[LAK on r2SCAN geometries] amorphous InGaZnO₄ with a low mass density of 5.24 g cm⁻³, O atom (bonded to 2 In and 1 Zn; 3.92 Å from the defect) at an O vacancy holding one H (charge +1; as H on metal; the missing O was bonded to 2 In, 1 Ga and 1 Zn; nearest metals Ga at 1.8 Å, Zn at 2.0 Å, In at 2.5 Å, In at 3.1 Å and In at 3.7 Å) (remark: such values missed their lab check; a learned potential made the glass): quadrupole coupling C_Q of ¹⁷O = 4.67 MHz